formula  symmetry  system  theory  result
Cd1 Mg1 O6 Sn2  Pmc2_1  -  PBE  calculated bandgap energy 1.34 eV
TiSiC2  P63mc  neutral H interstitial, 32-atom cell, from the pure elements  SevenNet-0 (machine-learned potential)  defect formation enthalpy ΔHf 0.61 eV